| Crystal | Symmetry | Case | Method | Remark | Result |
|---|---|---|---|---|---|
| Sr2TeSe | P4/mmm | - | r²SCAN | - | cell volume per atom 30.9 Å³ per atom |
| IrAu5 | C2/m | - | BLYP | - | electronic DOS in a window of about ±0.2 eV centered on the Fermi energy 0.590 states/eV per atom; spin polarization P close to the Fermi level -8.34 %; maximum local spin moment 0.372 μB |
| TaPt | Pm-3m | - | DFT-LDA | - | cell volume per atom 16.2 Å³ per atom |
| Mo4IrRhCu2 | P4/mmm | -4.5% isotropic strain within the (001) plane | GAM | - | cell volume per atom 13.7 Å³ per atom |
| Ba3Y4O9 | R3 | +1.2% isotropic strain within the (0001) plane | PET-MAD-S 1.6 (machine-learned potential) | doubtful | cell volume per atom 17.4 Å³ per atom |
| Cd5NiO6 | P31m | - | r²SCAN | - | electronic DOS in a window of about ±0.4 eV centered on the Fermi energy 0.207 states/eV per atom; spin polarization P close to the Fermi level -81.37 %; maximum local spin moment 1.735 μB |
| TiTe3 (titanium tritelluride) | P4/mmm | - | GGA-PBEsol | doubtful | Fermi velocity averaged over the Fermi surface 4.394 10⁵ m/s |
| ordered CdSe0.125S0.375Te0.5 | Pm | - | Stillinger-Weber (force field) | - | cell volume per atom 29.5 Å³ per atom |